Calculated properties

## intermetallic Cr₃Co (Pm3̄n)
DFT (r2SCAN) results
dNN(Cr–Cr): 2.27 Å
NN Cr–Co separation: 2.54 Å

## ZnCr₃(SO₄)₆ (R3)
DFT (r2SCAN) results
NN S–O separation: 1.45 Å
NN Cr–O separation: 1.92 Å
NN Zn–O separation: 2.06 Å

## zirconium digermanide (Cmcm)
DFT (r2SCAN) results
dNN(Ge–Ge): 2.57 Å
NN Zr–Ge separation: 2.78 Å

## Mn2CrO5 (P-1)
DFT (r2SCAN) results
NN Mn–O separation: 1.82 Å
NN Cr–O separation: 1.93 Å

## C₁₀H₁₆Cl₄CuN₂ (P1)
r²SCAN+rVV10 results
NN N–H separation: 1.03 Å
NN H–C separation: 1.08 Å
dNN(C–C): 1.38 Å
NN H–Cl separation: 2.16 Å
NN Cu–Cl separation: 2.23 Å

## CrTa2O6 (P42/mnm)
r²SCAN+U results
NN Ta–O separation: 2.00 Å
NN Cr–O separation: 2.04 Å

## ZrW4O12 (I4/mmm)
r²SCAN+U results
NN W–O separation: 1.90 Å
NN Zr–O separation: 2.23 Å

## SrCaNiGa (R3m)
r²SCAN+rVV10 results
NN Ni–Ga separation: 2.41 Å
NN Ca–Ga separation: 3.05 Å
NN Sr–Ni separation: 3.20 Å

## tetragonal spinel copper manganite
DFT (r2SCAN) results
NN Mn–O separation: 1.91 Å
NN Cu–O separation: 1.99 Å

## PtGeTe₄ (C2/m)
r²SCAN+rVV10 results
NN Pt–Te separation: 2.71 Å
NN Ge–Te separation: 2.79 Å

## calcium monoaluminate (P2₁/m)
DFT (r2SCAN) results
NN Al–O separation: 1.88 Å
NN Ca–O separation: 2.33 Å

## silver gold oxide (AgAuO₂) (C2/m)
r²SCAN+rVV10 results
NN Au–O separation: 2.02 Å
NN Ag–O separation: 2.18 Å

## nickel cobalt chloride (Ni₂CoCl₆) (C2/m)
r²SCAN+U+rVV10 results
NN Ni–Cl separation: 2.40 Å
NN Co–Cl separation: 2.43 Å

## tungsten molybdenum sulfide (WMoS₄) (P6̄m2)
r²SCAN+rVV10 results
NN Mo–S separation: 2.40 Å
NN W–S separation: 2.41 Å

## intermetallic RhIn₃ (P4₂/mnm)
DFT (r2SCAN) results
NN Rh–In separation: 2.65 Å

## magnesium tin bromide (Mg₂SnBr₆) (P3̄1m)
r²SCAN+rVV10 results
NN Mg–Br separation: 2.70 Å
NN Sn–Br separation: 2.96 Å

## MnW2Cl10 (C2/c)
r²SCAN+U+rVV10 results
NN W–Cl separation: 2.27 Å
NN Mn–Cl separation: 2.46 Å

## strontium orthogermanate (P2₁/c)
DFT (r2SCAN) results
NN Ge–O separation: 1.73 Å
NN Sr–O separation: 2.38 Å

## chromium(IV) oxide (Pnma)
DFT (r2SCAN) results
NN Cr–O separation: 1.85 Å

## beta-V2O5 (P21/m)
r²SCAN+rVV10 results
NN V–O separation: 1.56 Å

## silver(I) dicyanamide (P3₁21)
r²SCAN+rVV10 results
NN C–N separation: 1.17 Å
NN Ag–N separation: 2.06 Å

## K₂Tl₂Se₂S (C2/m)
r²SCAN+rVV10 results
NN Tl–S separation: 2.65 Å
NN Tl–Se separation: 2.86 Å
NN K–S separation: 3.14 Å

## iron indium oxide (Fe₂InO₄) (P2/c)
DFT (r2SCAN) results
NN Fe–O separation: 1.93 Å
NN In–O separation: 2.19 Å

## YTi2O5 (Pmmn)
DFT (r2SCAN) results
NN Ti–O separation: 1.77 Å
NN Y–O separation: 2.30 Å